formula  space group  system  theory  remark  net spin moment [Bohr magnetons per atom]  experiment
Mg6MnGa2  P-62m  (10-10) surface, 20.8 Å film  MS1  not the ground state  0.42  -
Tl2MnCl2Br4(101) surface  I4/mmm, No. 139  film 11.4 angstroms in thickness  GGA-PBEsol  -  0.33  -
MnFe4  R-3m  (0001) surface, 8.0 Å film  GGA-PBEsol  -  1.96  -
CrTiSiN(11-20) surface  R3m, No. 160  film 8.7 angstroms in thickness  r²SCAN+rVV10  -  0.71  -
Ti3IrCo2  P-3m1, No. 164  -  BEEF-vdW  -  0.42  -
NdCo2B2  I4/mmm, No. 139  -  rMS-RPBEl  -  0.64  saturation moment per atom 0.252 μB
CsYMnBr6(11-20) surface  P312, No. 149  film 14.0 angstroms in thickness  HSE06  -  0.56  -
CoPt2Ni  I4/mmm  (100) surface, 5.7 Å film  GGA-PBEsol  -  0.90  -
KMnSbI6(11-20) surface  P312, No. 149  film 7.6 angstroms in thickness  HISS  -  0.56  -
Mn2Rh3Sb(11-20) surface  P-3m1, No. 164  film 8.7 angstroms in thickness  GGA-PBEsol  -  1.47  -
BaRuIrAs2  -  slab model of the (100) surface, t ≈ 8 Å, outermost Ru atoms replaced with Co  HSEsol  -  0.11  -
Fe2Ni3Al3  Amm2  -  MS-PBEl  -  0.61  -